According to r2SCAN, an oxygen interstitial defect in CGaTi3 [Cmcm] has a binding energy of one added O atom of 4.20 eV, a volume that one added O atom takes up of 6.1 Å³ and a change of the cell's net moment with one O atom added of 0.00 μB.

At the RPBE level, a (112)-oriented LaMg6Zn2 surface [P4/mmm] shows an adsorption energy of H by RPBE of -0.31 eV.

At the r2SCAN level, the (011) surface of LiNbO3 [Pnma] shows a surface energy of 0.60 J/m2.

At the r²SCAN+rVV10 level, Mg2SSe2Zn [P2_1] shows a net moment of 0.00 μB/atom.